Calculated properties

Task: estimate the r2SCAN meta-GGA result for an O atom (bonded to 2 In and 1 Zn; 3.27 Å from the defect) at interstitial H (charge +1; as a hydroxyl; nearest metals Ga at 2.5 Å, In at 2.6 Å, In at 2.7 Å, In at 2.9 Å and Ga at 2.9 Å) in glassy InGaZnO4 (remark: not checked against measurements; a learned potential made the glass; includes a lasting rearrangement of the glass; without the cell's charged background, about 0.2 eV higher per unit of positive charge; with the core hole its sign may differ).
Answer: initial-state O 1s core-level binding energy shift relative to the O average in the defect-free film -0.26 eV and O 1s binding energy shift in the initial-state approximation, relative to the same atom without the defect -0.13 eV